First-principles data

When an O atom (in C5H5FeO3; bonded to O and C; one of 2 alike) of the adsorbed product of the step O-Fe(C5H5)* + O3 → O-Fe(C5H5O3)* (earlier: FeCp2 binds at O-H and loses Cp as CpH) on α-cristobalite SiO2(101) slab with single (Q3) silanols at a coverage of 4.9 nm⁻² (adsorbate coverage of 0.61 per nm²) is calculated with PBEsol ΔSCF on r2SCAN+rVV10 geometries (remark: its lab check passed, but had no case like this; the product may have lower forms; less sure, as electrons probably drifted into a level that the hole pulls down), the O 1s BE (vs. E_vac of the adsorbate-free surface, one-point calibration to experiment) is 539.24 eV and the O 1s binding energy shift relative to the substrate peak is 1.30 eV.